Calculated properties

Calculations on BiSbO4 (P-4m2) with DFT-r2SCAN yield a density of states within about 0.2 eV of the Fermi energy of 0.199 states/eV per atom. Calculations on a sheet of C (-0.5% uniaxial strain in its plane, at right angles to a shortest lattice vector) with PW91 yield a WF of 4.47 eV. With DFT-PBEsol, we obtain for 2H-SiC (P63mc) (+0.75% biaxial strain in the (0001) plane) a lowest optical-branch frequency at the BZ center (negative for an imaginary mode) of 252.6 cm^-1. Calculations on trigonal ordered Sn₀.₁₂₅Si₀.₈₇₅C (P3m1, #156) (+1.5% uniaxial deformation along [112̄0]) with DFT-PBE yield a volume of 11.3 Å³/atom. Calculations on trigonal ordered Sn₀.₂Si₀.₈C (P3m1, #156) (-2% uniaxial deformation along [11̄00]) with optB88-vdW yield a mh* (harmonic average over directions) of 0.596 m_e. Calculations on a two-dimensional crystal of W₂MoS₆ (εxx = +4.8%, other strain components zero, x ∥ shortest lattice vector) with PET-OMat-S (machine-learned potential) yield an E_strain of 24.97 meV per atom and a uniaxial stress as force per unit width (positive for tension) of 5.403 N/m. Calculations on hexagonal IrRu₂Co (P6̄m2, #187) with MACE-MPA-0 (machine-learned potential) yield a formation energy from the elements of 0.07 eV per atom. With DFT (LDA), we obtain for rhombohedral GeSi₂C₂ (R3m, #160) (3 GPa) a density of states within about 0.2 eV of the Fermi energy of 0.200 states/eV per atom. Calculations on B2 CoAl (Pm-3m) with DFT-PBEsol yield an incompressibility of 195 GPa. Experimentally, it has a bulk modulus of 162 GPa (CsCl type). With GW (G₀W₀@LDA), we obtain for Al2PAs (P3m1) a calculated smallest direct gap of 2.453 eV. Calculations on trigonal InAl₅As₆ (P3m1, #156) with DFT-r2SCAN yield a calculated smallest direct gap of 1.662 eV. With MACE-MPA-0 (machine-learned potential), we obtain for monoclinic YInGa₂Al₂P₆ (Cm, #8) a volume of 23.1 Å³/atom. With DFT-PBE, we obtain for tetragonal TiMoRu₂ (P4/mmm, #123) a volume of 14.7 Å³/atom. With DFT-PBEsol, we obtain for orthorhombic HfNbTi₂Si₄ (Pmmm, #47) a density of states within about 0.2 eV of the Fermi energy of 0.569 states/eV per atom. Calculations on monoclinic V₂NiO₃F₃ (Pc, #7) with DFT-r2SCAN yield a magnetization M of 0.56 μB per atom. With MACE-MPA-0 (machine-learned potential), we obtain for B1 YSe ((001) biaxial strain, ε = -1.2%) (remark: without LO-TO splitting) an ω_max(Γ) of 184 cm^-1. With DFT-PBEsol, we obtain for TiAu4 (I4/m) a calculated Eg of 0.00 eV. With DFT-PBE, we obtain for tetragonal ordered Sr₀.₅Ca₀.₅Zr₀.₅Ti₀.₅O₃ (P4/n, #85) (-1.2% uniaxial deformation along [110]) a lattice constant c of 8.147 angstrom, a density of 4.731 g/cm^3, an average nearest-neighbour interatomic distance of 2.093 angstrom, a shortest Sr–X distance (X in the first shell) of 2.584 angstrom, a largest Sr–ligand distance in the first coordination shell of 2.799 angstrom and a mean lateral strain ε_lat of 0.243 %. With DFT-r2SCAN, we obtain for tetragonal ZrGeO₄ (I4̄m2, #119) ((110) biaxial strain, ε = +1.5%) a calculated smallest direct gap of 3.836 eV. With DFT-PBEsol, we obtain for cubic Li₃Ge (Fm3̄m, #225) a density of states within about 0.2 eV of the Fermi energy of 0.323 states/eV per atom and a Fermi-surface average of vF of 7.669 10⁵ m/s. With revTPSS, we obtain for a two-dimensional crystal of LiBr an ionization potential of 7.41 eV. With MACE-MPA-0 (machine-learned potential), we obtain for orthorhombic WHfSi₂ (Pmc2₁, #26) (remark: doubtful: it relaxed to a cell whose proportions differ from the given one's by over 8%) a formation energy from the elements of -0.34 eV per atom. Calculations on hexagonal Ir₂GaSb (P6̄m2, #187) with PET-MAD-S 1.6 (machine-learned potential) yield a Voigt–Reuss–Hill shear modulus of 56.99 GPa, a polycrystalline Young's modulus (Hill) of 152.7 GPa, an elastic stiffness constant C11 of 196.3 GPa, an elastic stiffness constant C12 of 155.7 GPa, an elastic stiffness constant C13 of 91.43 GPa and an elastic stiffness constant C33 of 383.4 GPa. Calculations on a two-dimensional crystal of ordered SiAs₀.₅P₀.₅ (-1% in-plane biaxial strain) with HSE06@PBE yield a calculated smallest direct gap of 2.583 eV.